With r²SCAN, we obtain for triclinic Br₄CsGa₂LiS₂(010) [P1] a surface energy of 0.18 J/m².

With r2SCAN+rVV10, we obtain for monoclinic C₁₉Os₅Sc₁₅ [Cm] a largest principal value of ωp of 1.88 eV and an ωp,max/ωp,mid of 1.0.